{"compound": "carbon diselenide", "space_group": "No. 15", "method": "r²SCAN+D3(BJ)", "average Se-site bond length (first coordination sphere) [Å]": 1.692}
{"compound": "Ga2Se7Si2", "space_group": "No. 12", "method": "r2SCAN meta-GGA", "average Se-site bond length (first coordination sphere) [Å]": 2.318}
{"compound": "Nb3Se10V", "space_group": "No. 6", "method": "r²SCAN+D3(BJ)", "average Se-site bond length (first coordination sphere) [Å]": 2.501}
{"compound": "MoNb2Se8", "space_group": "No. 12", "method": "r2SCAN meta-GGA", "average Se-site bond length (first coordination sphere) [Å]": 2.534}